crystal & symmetry & functional & result & observed \\
\hline
VCl3·6H2O & P21/c & r2SCAN+U+rVV10 & electron effective mass along [010] 24 m_e; electron m* at 2° relative to the c axis 40 m_e & - \\
HfRh$_{5}$P & P4/mmm, #123 & DFT-r2SCAN & lightness (L*) 76; CIE 1976 a* coordinate 2; color parameter b* -5; chroma in the CIE L*a*b* colour space 5 & - \\
SbH & C2/m, #12 & r2SCAN+rVV10 shifted to the HSE06 gap & refractive index n for 589 nm light polarised normal to (001) 2.43; n$_{b}$(589 nm) 3.75; RI at 589 nm (along a) 3.79 & - \\
Na2ZnSiO4 & Pna21 & DFT-r2SCAN & E$_{hull}$ 0.0 meV atom⁻¹; crystal binding energy relative to isolated atoms 4.80 eV/atom; calculated density 3.37 g cm⁻³ & Na2ZnSiO4 (Pc): density = 3.4 g/cm³ (single crystal) \\